Computed values

monoclinic HInS in No. 6, uniaxial [001] strain of +2% / rev-vdW-DF2 / calculated band gap: 1.53 eV
cubic plutonium palladium carbide PuPd<sub>3</sub>C in No. 221 / PET-OMat-S (machine-learned potential) / formation energy: -0.05 eV per atom
orthorhombic NiSeO<sub>4</sub> (nickel selenate) in No. 63 / r²SCAN+rVV10 (remark: not the ground state) / calculated band gap: 2.03 eV
rhombohedral scandium gallium aluminum nitride Sc<sub>3</sub>GaAl<sub>3</sub>N<sub>7</sub> in No. 160, uniaxial [1-100] strain of +1% / HSE06 hybrid DFT / calculated smallest direct gap: 3.131 eV